First-principles data

DD-RSH-CAM gives a ruthenium atom occupying a strontium lattice site in tausonite (SrTiO3) (remark: less sure for a partly filled d or f shell; a charge may not be stable) a charge-state transition level (−/2−) referenced to the VBM of 4.07 eV and a charge-state transition level (−/2−) under the CBM of 0.20 eV. a collision-limit estimate on PBE0-D3(BJ) predicts that the gas-phase reaction [InH2F]2 → 2 InH2F (remark: not checked against measurements) has a log10 of an upper bound on the high-pressure rate constant in s⁻¹ at 200 °C of -1.9, a log10 of an upper bound on the high-pressure rate constant in s⁻¹ at 300 °C of 1.6 and a log10 of an upper bound on the high-pressure rate constant in s⁻¹ at 400 °C of 4.0. r2SCAN gives Sn migration by the interstitial mechanism in WSi2 in I4/mmm a μ(Sn) in the lowest-energy state of 0.0 μB, a relaxation volume Ω_rel of the lowest-energy state of 28.5 Å^3, a d_min(Sn-Si) in the lowest-energy configuration of 2.61 Å and a d_min(Sn-W) in the lowest-energy configuration of 2.67 Å. ωB97M-V//ωB97X-D3(BJ) gives gaseous PtCl2 (name: platinum dichloride) (remark: not checked against measurements) a VIE of 10.59 eV, an adiabatic IP of 10.56 eV, an EA_v of 3.45 eV, an EA_adiab of 3.62 eV and a negative-ion vertical detachment energy of 3.75 eV. scalar-relativistic LDA predicts that an isolated pair of neutral Se and Au atoms (lowest electronic state found, classical scattering by the repulsive part of the potential, by centre-of-mass energy) (remark: not checked against measurements) has a cross section for momentum transfer at an energy of 100 eV of 4.79 Å², a cross section for momentum transfer at an energy of 300 eV of 3.19 Å², a cross section for momentum transfer at an energy of 1000 eV of 1.83 Å² and a cross section for momentum transfer at an energy of 3000 eV of 1.01 Å². r2SCAN predicts that the Si adatom on Pd-terminated Fe2P-type Pd2Si(10-11) (ideal cut, lowest-energy termination) (remark: not checked against measurements; the crystal distorts easily, so it may depend on the cell; the path runs obliquely to this direction) has a modulus of the imaginary normal-mode frequency at the saddle-point configuration, jump along [010] of 1.3 THz. HSE06 gives molybdenum at a substitutional site in C in Fd-3m (net spin 0 μB at charge +2 and 1 μB at charge +1) (remark: the carrier changes its orbital on the way; such barriers missed their lab check, and real ones can be far lower) a classical activation energy for hole capture at charge +1, from the CC diagram of 0.30 eV and a Marcus barrier for hole capture in charge state +1 of 0.16 eV. LAK + Boltzmann transport with a constant mean free path predicts that Ti3Ni4 in R-3 (r2SCAN structure) (remark: the same calculation in r2SCAN missed its lab check) has a low-field ordinary Hall constant at 295 K for a field applied along the a direction (positive if hole-like) of 2.38 ×10⁻¹⁰ m³/C, an ordinary part of the weak-field Hall coefficient at 295 K for H//c (RH < 0 if electron-like) of 1.65 ×10⁻¹⁰ m³/C and an orientation-averaged normal Hall coefficient at 295 K (low field, negative for n-type conduction) of 2.13 ×10⁻¹⁰ m³/C. r²SCAN+rVV10 predicts that AlN in the NaCl (B1) structure containing 12.5% boron and 12.5% yttrium on the metal sites (stress-free, one quasi-random Al36B6Y6N48 cell) has a N effective coordination number of 3.5 and an average length of bonds to N of 1.843 Å. optB88-vdW//rev-vdW-DF2 gives the reaction Mo(N(CH3)2)* + O* → Mo(CH3NCH2)* + OH* on Mo(110) (remark: the same calculation in rev-vdW-DF2 missed its lab check) an activation barrier from reactants adsorbed at infinite separation of 1.61 eV. rev-vdW-DF2 gives CH3CH(CH3)O* on Al-terminated γ-TiAl(110) (1.37 nm² cell) (remark: not checked against measurements; the surface itself rearranges) an adsorbate formation energy, averaged over all adsorbates at 5.1/nm², with respect to CH4(g), H2O(g) and H2(g) of 0.98 eV and an adsorbate formation energy, averaged over all adsorbates at 5.8/nm², with respect to CH4(g), H2O(g) and H2(g) of 1.24 eV. ωB97M-V//ωB97X-D3(BJ) gives gaseous VOBr2 (name: dibromooxovanadium) (remark: not checked against measurements) an EA_v of 2.81 eV and an EA_adiab of 3.14 eV. B2GP-PLYP-D3(BJ)//ωB97X-D3(BJ) gives the gas-phase dissociative electron attachment e⁻ + InMe2(OAc) → InMe2 + OAc⁻ (remark: not checked against measurements) a thermodynamic threshold energy at 0 K of 1.40 eV. rev-vdW-DF2 gives a bilayer of GaSe-type Ga2SSe (Se-Ga-Ga-S from the bottom) on H-MoTe2 in AbA AbbA stacking (sites lettered from the bottom, anions in capitals, strained to a common lattice) (remark: not checked against measurements) an electrostatic potential of the top vacuum region relative to the bottom one of -250.6 mV. PBEsol on rescaled r²SCAN geometries predicts that oxygen interstitial migration in Ni2Si in Pnma (remark: not checked against measurements) has a migration energy for three-dimensional diffusion excluding zero-point energy of 1.25 eV and a 3D diffusion barrier with r2SCAN zero-point correction of 1.26 eV. r2SCAN gives an O atom (bonded to 1 In, 1 Ga and 2 Zn; 3.65 Å from the defect) at interstitial H (charge +1; as a hydroxyl; nearest metals Ga at 2.5 Å, Ga at 2.6 Å, In at 2.6 Å, In at 2.7 Å and In at 2.7 Å) in amorphous InGaZnO4 (cooled at 3 K/ps) (remark: not checked against measurements; a learned potential made the glass; without the cell's charged background, about 0.2 eV higher per unit of positive charge; with the core hole its sign may differ) an initial-state O 1s core-level binding energy shift relative to the O average in the defect-free film of 0.25 eV and an O 1s binding energy shift in the initial-state approximation, relative to the same atom without the defect of 0.05 eV.